At the HSE06 hybrid DFT level, O vacancy with added S near the amorphous HfO2/amorphous SiO2 interface (a-HfO2 side of interface 1, d = 0.3 Å) (remark: one site in one model; this method missed its lab check) shows an isotropic hyperfine coupling constant A_iso of the 33S nucleus with the most spin density, charge state +3 of 55.5 MHz.